Simulation summary

| compound | symmetry | method | result |
|---|---|---|---|
| KSi2P3 | C2/c | r2SCAN | average Bader charge of K 0.81 e; average Bader charge of Si 2.08 e; average Bader charge of P -1.66 e |
| tetragonal C2Fe2Sr | I4/mmm, #139 | r2SCAN | average Bader volume per Sr atom 17.8 Å^3; average Bader volume per Fe atom 10.0 Å^3; average Bader volume per C atom 13.5 Å^3 |
| monoclinic CuLi5O8P2 | Pm, #6 | r2SCAN | volume per atom 10 Å3/atom |
| tetragonal GaTi2Zr | P4/mmm, #123 | r2SCAN | reflectance at 450 nm 56 %; reflectance at 550 nm 55 %; reflectance at 633 nm 56 %; reflectance at 650 nm 55 % |
| BaYGa2 | P4/mmm | r2SCAN | reflectance at 450 nm 54 %; reflectance at 550 nm 60 %; reflectance at 633 nm 59 %; reflectance at 650 nm 58 % |
| tetragonal In16Ni3Y4 | P4/mmm, #123 | r2SCAN | average Bader charge of Y 1.49 e; average Bader charge of Ni -0.50 e; average Bader charge of In -0.28 e |
| tetragonal FHSr2Te | I-4m2, #119 | r2SCAN | m*_DOS (electrons) 0.66 m0; effective density of states in the conduction band at 300 K 1.3e+19 cm^-3; energy separation between the two lowest conduction bands 1.24 eV; hole effective mass 0.67 m0; hole DOS mass m_dh 5.4 m0; VB effective density of states at 300 K 3.1e+20 cm^-3 |
| CuGa3As2Se2 | P-4m2 | HSE06 | calculated VBM–CBM gap 1.0 eV |
| tetragonal Ni14SnV | P4/mmm, #123 | r2SCAN | 5p orbital population per Sn atom (occupied states) 3.2; centre of gravity of the occupied Sn 5p states with respect to the Fermi energy -4.94 eV |
| triclinic C13H11Cl2NO2S | P-1, #2 | r2SCAN+rVV10 shifted to the HSE06 gap | direct absorption onset at α = 1 μm⁻¹ 4.32 eV; calculated E_onset − E_g 0.05 eV; direct absorption onset at α = 10 μm⁻¹ 4.69 eV; direct-transition absorption coefficient α(589 nm) 0.00 per μm; photovoltaic efficiency limit of a 0.5 μm film from direct optical transitions 0.0 % |
| monoclinic Cl8H2Np | C2/m, #12 | r2SCAN+rVV10 | volume per atom 25 Å3/atom |
| monoclinic ErK3O12S3 | Pc, #7 | r2SCAN | electron effective mass 0.67 m0 |
| Al5Sb3Se3 | Pmm2 | r2SCAN+rVV10 shifted to the HSE06 gap | long-wavelength index of refraction 2.74; electronic dielectric constant 7.53; n(589 nm) 3.05; long-wavelength birefringence 0.023; refractive-index anisotropy at 589 nm 0.064; direct absorption onset at α = 1 μm⁻¹ 2.26 eV |
| cubic NiSrZn3 | Pm-3m, #221 | r2SCAN | lightness in the CIE L*a*b* color space 73; colour parameter a* 0.00; CIELAB b* -13; CIELAB chroma C* 13 |
| Sr8Bi2Sb3 | Cmmm | r2SCAN+rVV10 | formation energy from the elements -1.1 eV per atom |
| Mo2Ni3Pt4 | C2/m | r2SCAN | ε′(633 nm) 7.9; imaginary part of the relative permittivity at 633 nm 47 |